First-principles data

compound	symmetry	functional	remark	magnetic moment per atom [μ_B/atom]
K6Ir2O9	Cm	r²SCAN	-	0.0
PbLaBi4OSe8	Cm	r2SCAN+rVV10	-	0.0
Na2Al2SnAs4	P-421m	r2SCAN+rVV10	-	0.0
KNa5Si4B12	P3m1	r2SCAN+rVV10	-	0.0
Y5ZrN6	P63/mmc	r²SCAN	the magnetic order is undecided	0.0
Mg2B3C3	P63/mcm	r²SCAN	-	0.0
SrCaSn2Se2S2	I4/mmm	r²SCAN	-	0.0
ScAlZr2N2	P63/mmc	r²SCAN	-	0.0
KHTeO3	P21/c	r2SCAN+rVV10	-	0.0
Zr3ReN6	Cmc21	r²SCAN	-	0.0
Ca3In2N3	I4/mmm	r²SCAN	the magnetic order is undecided	0.1
Ni2InSb	P-6m2	r2SCAN+rVV10	-	0.0
IrPt2	P-3m1	r²SCAN	-	0.0
Sc7IrMo8O32	P1	r2SCAN+U	the magnetic order is undecided	0.1
KNaBi2Se4	P2/m	r2SCAN+rVV10	-	0.0
Fe4AlSb2	I4/mcm	r²SCAN	-	1.4
SrMg2Br6	P-31m	r²SCAN	-	0.0
BaMg2As2	I4/mmm	r²SCAN	-	0.0
RbZn7Pd7TaF48	R3	r2SCAN0	-	0.0
AuAl	P212121	r²SCAN	-	0.0
LiMg16Zn15Te31F	Cm	HSEsol	-	0.0
NaCuO2	Cmcm	r²SCAN	-	0.0
KSc12Hf6C8N7Cl6	P31m	r²SCAN	-	0.0
HfSnB	P-3m1	r²SCAN	-	0.0
Li7Zn4GaN6	C222	r²SCAN	-	0.0
Ti3GaAlC2	P3m1	r²SCAN	-	0.0
CaCo3V4O12	P1	r2SCAN+U	the magnetic order is undecided	0.0
Pb2As2O7	Imma	r²SCAN	-	0.0
Zn16Al15Si2As15S16	R3m	r2SCANh	-	0.0
Mg2Sc7InZrTe14Se2	R3m	r²SCAN	-	0.0
La2Co2Al	C2/c	r²SCAN	-	0.0
TiTe2	R-3m	r2SCAN+rVV10	-	0.0